Computed values

Crystal  Space group  Case  Functional  Remark  Electron affinity χ [eV]  experimental value
rock-salt BaO(110) surface  -  6.0 Å thick  PBE+D4  -  1.62  BaO (Fm-3m): electron affinity = 1 eV (single crystal, approximate value, optical)
cubic BN(110) surface  F$\bar{4}$3m, No. 216  9.0 Å thick  GGA-PBE  -  4.35  BN (cubic, F-43m): electron affinity = -0.3 eV
trigonal ordered Cd$_{0.5}$Mg$_{0.5}$S(11$\bar{2}$0) surface  P3m1, No. 156  4.1 Å thick  GGA-PBEsol  -  3.54  -
orthorhombic ordered Cd$_{0.5}$Hg$_{0.5}$Te(100) surface  Pmn2$_{1}$, No. 31  4.6 Å thick  HSEsol  -  3.29  -
Al$_{2}$O$_{3}$  -  (100)-oriented film, slab thickness of about 12 Å  GGA-PBE  -  2.64  -
ScInSb$_{4}$Se$_{8}$Br$_{2}$  -  two-dimensional structure  rev-vdW-DF2  -  4.49  -
tetragonal ordered Sc$_{0.8}$In$_{0.2}$N(001) surface  I4/m, No. 87  9.1 Å thick  GGA-PBE  -  2.75  -
CdMgTe2  P3m1  (11-20) surface, 4.6 Å film  DFT-LDA  -  3.18  -
orthorhombic ordered Sn$_{0.5}$Ge$_{0.5}$Se$_{0.5}$Te$_{0.5}$  Pmc2$_{1}$, No. 26  two-dimensional structure, 3L  GGA-PBE  doubtful  3.47  -
GaAlAsSb  Cm  (010) surface, 8.4 Å film  GGA-PBE  -  3.92  -
monoclinic BiSb$_{3}$Te$_{6}$  Cm, No. 8  two-dimensional structure, 2L  HSE  -  4.22  -
tetragonal ordered NaBr$_{0.5}$Cl$_{0.5}$(110) surface  P4/mmm, No. 123  14.4 Å thick  GGA-PBEsol  -  1.96  -
cubic ThPdSn(110) surface  F$\bar{4}$3m, No. 216  14.2 Å thick  r²SCAN  -  3.36  -
layered LCO(11-20) surface  -  7.0 Å thin film  LAK  -  4.39  -
pyrite-type RuTe$_{2}$(001) surface  -  9.7 Å thick  GGA-PBE  -  4.31  -
orthorhombic Li$_{2}$GeO$_{3}$(100) surface  Cmc2$_{1}$, No. 36  9.6 Å thick  HSE06@PBE  -  1.96  -